Calculated properties

We ran r2SCAN+rVV10 on the ligand transfer F* + BBr3 → Br* + BFBr2, which hands Br to a top Zn atom (originally bonded to 5 F) on ZnF2(110) (1.65 nm² cell) (remark: the product has a lower form) and found that its product-state length of the new Br-Zn bond is 2.47 angstrom.